Br8K4Tl3 [C2/m]
functional: r2SCAN+rVV10
net magnetization: 0.005 T
P(EF): -34 %